Computed values

## InGaZnO4 in the amorphous state, In atom (neighbours O at 2.10, 2.11, 2.17 and 2.41 Å; nearest metal Zn at 2.98 Å; 2.06 Å from the defect) with the most spin in its sphere at an O vacancy (charge +1; the missing O was bonded to 2 In and 1 Ga; nearest metals In at 2.1 Å, In at 2.2 Å, Ga at 3.0 Å, In at 3.2 Å and Ga at 3.5 Å)
LAK on r2SCAN geometries results
remark: not checked against measurements; a learned potential made the glass; it may ionize in a larger cell; the isotropic part lacks core polarization; this form is never the stable one in HSE06
¹¹⁵In Fermi contact hyperfine coupling: 4763 MHz
¹¹⁵In A-tensor principal value (smallest by absolute value): 4681 MHz
principal ¹¹⁵In hyperfine coupling constant of intermediate magnitude: 4682 MHz
strongest principal hyperfine coupling to the indium-115 nucleus: 4927 MHz